Calculated properties

At the PBEsol level, Ba4ZrTiSn2O12 (I4/mmm) (-1% biaxial strain in the (100) plane) shows a computed energy band gap of 2.30 eV. In experiments on MnTe (NiAs type, P63/mmc), the optical gap is 1.3 eV (approximate value). According to HSE06, MnTe (P6₃/mmc) has a computed energy band gap of 0.00 eV. At the PBE level, KLaTi₂O₆ (Pmm2) (+1.8% [001]/[010] shear strain) shows a computed energy band gap of 1.80 eV. According to rev-vdW-DF2, SiSbAsO₇ (P6₃) (under 5 GPa) has a computed energy band gap of 2.32 eV. According to PBEsol, GaBN₂ (R3m) has a computed energy band gap of 2.76 eV. At the LDA level, Ru₂ZrN₃ (P3̄m1) shows a computed energy band gap of 0.00 eV. At the PBE+D3(BJ) level, ordered InSe₀.₅S₀.₅ (P3m1) shows a computed energy band gap of 0.56 eV. At the PBE level, In₄Al₂P₃Sb₃ (Cm) (ε_[100] = +2.4%, uniaxial) shows a computed energy band gap of 0.00 eV. According to PBE+D3(BJ), VPt₂Se₆ (C2/m) (-4.5% equibiaxial strain in (001), other strain components zero) has a computed energy band gap of 0.00 eV. At the HSE06@PBE level, Cs₄SnS₄ (P4̄3m) shows a computed energy band gap of 3.20 eV. When unstrained TiO2 (anatase, I41/amd) is measured, the band gap is 3.2 eV (bulk). According to r²SCAN, TiO₂ (P4₂/mnm) (same cell size and shape as HfO₂) has a computed energy band gap of 1.83 eV. At the HSEsol level, LiNiP₂O₇ (C2) (biaxially strained by +1.6% in the (100) plane) shows a computed energy band gap of 1.23 eV.